Within LDA (VWN), Y₂CuGa(1 1 0) surface [#225] (t_film = 12.3 Å) (remark: doubtful: it includes the strain energy of another functional's geometry) is found to have a specific surface energy of 1.23 J m-2. Within r2SCAN+SOC, LiTlHgTe₂(1 1 0) surface [#12] (t_film = 8.6 Å) (remark: doubtful: it includes the strain energy of another functional's geometry) is found to have a specific surface energy of 0.25 J m-2. Within r2SCAN+SOC, HfNb₄N₅(1 0 0) surface [#87] (t_film = 10.5 Å) is found to have a D(E) averaged from about 0.2 eV below to about 0.2 eV above EF of 0.356 states/eV per atom. A slab cut parallel to the (010) plane of Al₂Si₂O₇ (≈12-Å-thick layer with the outermost Al substituted by In, indices in the ordered crystal's lattice basis) was studied in DFT (LDA), where its electron affinity χ equals 3.78 eV. A neutral Cl-on-Tc antisite in TcF2Cl2 [Cmmm] (30-atom cell) was studied in r2SCAN+rVV10, where its maximum change in position of a host atom equals 0.277 Å. Within GAM, a neutral zinc-site vacancy (V_Zn) (4-fold site) in YZn₃P₃ [#194] (calculated in a cell of 42 atoms) is found to have a computed E_LUMO − E_HOMO of 0.000 eV. Within DFT (LDA), lutetium on the titanium site (Lu_Ti) in TiRh₃ [#221] (25% Lu doping) is found to have a D(E) averaged from about 0.4 eV below to about 0.4 eV above EF of 0.964 states/eV per atom. Within MACE-MPA-0 (machine-learned potential), Pb substituting for Tl in Tl2ReCl6 [Fm-3m] (1 in 8) (remark: not the ground state; doubtful: the cell's symmetry or starting geometry may have kept it from a lower structure) is found to have an energy of substitution of 0.63 eV. Antimony on the silicon site (Sb_Si) in Ba₂Ga₃Si [#187] (substituted fraction x = 1/4) was studied in r2SCAN+SOC (remark: doubtful: it includes the strain energy of another functional's geometry), where its energy of substitution equals -0.66 eV. A neutral platinum-site vacancy (V_Pt) (site 2 of 3) in IrPt₃Ge₄ [#6] (32-atom supercell, elemental reference states) was studied in r2SCAN+SOC (remark: doubtful: it includes the strain energy of another functional's geometry), where its formation enthalpy equals 1.32 eV. Within DFT-HSE06, CsGeBiBr₆(112̄0) surface [#149] (t_film = 14.5 Å) is found to have a valence band maximum below the vacuum level of 6.99 eV. AlSiP₃(0 0 1) surface [#62] (t_film = 9.1 Å) was studied in DFT-HSE06, where its valence band maximum below the vacuum level equals 5.59 eV. Nb₂Ni₃Al [#194] was studied in MACE-MPA-0 (machine-learned potential), where its single-crystal elastic constant C44 equals 60.56 GPa, its maximum zone-centre phonon frequency ω_max of the modelled cell equals 386.3 cm^-1, its Poisson's ratio (Hill) equals 0.314, its longitudinal sound speed in the polycrystalline material equals 5.880 km/s, its transverse sound velocity vt of the polycrystalline aggregate equals 3.062 km/s and its Debye temperature (elastic) equals 427.4 K. Neutral antisite palladium on the platinum sublattice (Pd_Pt) (site 4 of 4) in Pt₉Pd₂Sb [#123] (calculated in a cell of 24 atoms) was studied in r2SCAN+D3(BJ)-ATM+SOC, where its D(E) averaged from about 0.4 eV below to about 0.4 eV above EF equals 1.055 states/eV per atom. A neutral indium-site vacancy (V_In) in CuInHf₂O₆ [#146] (calculated in a cell of 40 atoms) was studied in HSE06+D3(BJ), where its computed max. energy gap near EF equals 1.853 eV, its computed E_LUMO − E_HOMO equals 0.713 eV, its net spin magnetic moment per cell equals 3 Bohr magnetons and its maximum local spin moment equals 0.756 Bohr magnetons. Within PET-MAD-S 1.6 (machine-learned potential), barium on the rubidium site (Ba_Rb) (site 2 of 2) in Rb₂Po₃ [#9] (substituted fraction x = 1/12) is found to have an energy of substitution of -1.75 eV. The (100) surface of In3Al2P5 [C2] (4.5 Å film) was studied in DFT-HSE06, where its specific surface energy equals 1.07 J m-2. A neutral Mg vacancy (site 3 of 3) in CaMg6ZnO8 [P4/mmm] (32-atom cell) was studied in DFT-r2SCAN (remark: doubtful: the moment doesn't fit the electron count, so bands are partly filled on this k-mesh), where its computed max. energy gap near EF equals 3.862 eV and its computed E_LUMO − E_HOMO equals 0.000 eV. GaBAs₂(112̄0) surface [#156] (t_film = 3.7 Å) was studied in PBEsol+D3(BJ) (remark: doubtful: it includes the strain energy of another functional's geometry), where its specific surface energy equals 0.77 J m-2. Ag₃Cu₇(1 0 1) surface [#123] (t_film = 11.2 Å) was studied in DFT-HSE06, where its work function Φ equals 4.17 eV. Within DFT-PBEsol, Cs₃Rb₂I₅(1 0 0) surface [#12] (t_film = 15.3 Å) is found to have a valence band maximum below the vacuum level of 4.77 eV. Within MACE-MPA-0 (machine-learned potential), Mg₃IrGa₃Ge₂ [#189] is found to have a lowest q = 0 optical phonon frequency ν_opt (minus sign if imaginary) of 76.45 cm^-1. Within DFT-r2SCAN, Ta6IrRh [Pm-3] is found to have a D_calc of 16.84 g/cm^3, an average nearest-neighbour interatomic distance of 2.646 Å, an average bond length from Ir to its 12 closest atoms of 2.875 Å and an average bond length from Rh to its 12 closest atoms of 2.876 Å. Sc₃FeIn₃Ge₂(101̄0) surface [#189] (t_film = 18.3 Å) was studied in DFT-r2SCAN, where its D(E) averaged from about 0.2 eV below to about 0.2 eV above EF equals 0.459 states/eV per atom. orthorhombic MnCoGe(0 0 1) surface (t_film = 10.5 Å) was studied in DFT-r2SCAN, where its net magnetic moment μ equals 1.48 μB per atom. Within MS1, ZrNbCN [#25] is found to have a D(E) averaged from about 0.4 eV below to about 0.4 eV above EF of 0.317 states/eV per atom. Within optB88-vdW, the (111) surface of vacancy-ordered double perovskite Cs2TeCl6 [Fm-3m] (18.1 Å film) is found to have a valence band maximum below the vacuum level of 6.28 eV. Rb₂KTcO₄(1 0 0) surface [#82] (t_film = 9.5 Å) was studied in DFT-r2SCAN, where its specific surface energy equals 0.39 J m-2. Within PBEsol+DMFT, V₂In [#139] is found to have a max. long-lived d moment (PM state) of 0.298 Bohr magnetons, a largest instantaneous d-shell magnetic moment of 1.941 Bohr magnetons and a m*/m_band of 1.384. Within optB88-vdW, a neutral I vacancy in Mn2Cl2BrI [Cm] (24-atom cell) (remark: doubtful: the moment doesn't fit the electron count, so bands are partly filled on this k-mesh) is found to have a net spin magnetic moment per cell of 0.871 Bohr magnetons and a maximum local spin moment of 4.577 Bohr magnetons. Within DFT-PBEsol, Rb₂PoBr₆ [#225] is found to have an average ε∞ of 4.066, a n_avg (long-wavelength limit, mean over directions) of 2.017 and a refractive index difference ne − no of 0.000. A neutral carbon-site vacancy (V_C) in NbAlC [#129] (calculated in a cell of 48 atoms) was studied in DFT-r2SCAN, where its mean outward displacement of first-shell atoms from the defect site equals 0.126 Å and its maximum change in position of a host atom equals 0.449 Å.